Crystal  Symmetry  System  Method  Maximum first-shell Sb–neighbour separation r_max [angstrom]  Strain component in the direction normal to (100) [%]
InSb  Immm  -0.5% biaxial strain in the (100) plane  PBEsol  3.192  0.279